First-principles data

compound  space group  system  theory  result
orthorhombic W2IrPt  Pmm2  -  PET-MAD-S 1.6 (machine-learned potential)  minimum optical phonon frequency ω_min at the Γ point (imaginary modes negative) 80.18 cm^-1
orthorhombic In2Ga2P3Sb  Amm2  -  DFT-PBEsol  minimum optical phonon frequency ω_min at the Γ point (imaginary modes negative) 20.51 cm^-1
trigonal GeTi3O8  P312  -  GFN1-xTB (tight binding)  minimum optical phonon frequency ω_min at the Γ point (imaginary modes negative) -33.85 cm^-1
Al3GaN4  Pm-3m  +1.5% biaxial strain in the (001) plane  DFT-PBEsol  minimum optical phonon frequency ω_min at the Γ point (imaginary modes negative) 208.4 cm^-1; average ε∞ 5.886; n∞ (orientational average) 2.426
cubic MgZrF6  -  at 10 GPa  DFT-PBE  minimum optical phonon frequency ω_min at the Γ point (imaginary modes negative) -115.9 cm^-1; average ε∞ 2.042
CdHgTe2  P3m1  +1.5% biaxial strain in the (0001) plane  Stillinger-Weber (force field)  minimum optical phonon frequency ω_min at the Γ point (imaginary modes negative) 45.16 cm^-1
ZrSSe  -  sheet, +2% biaxial strain in its plane  PET-OMat-S (machine-learned potential)  minimum optical phonon frequency ω_min at the Γ point (imaginary modes negative) 88.30 cm^-1
tetragonal ScInN2  P4/mmm  +1.5% uniaxial strain along [001], other dimensions held  DFT-PBE  minimum optical phonon frequency ω_min at the Γ point (imaginary modes negative) 142.2 cm^-1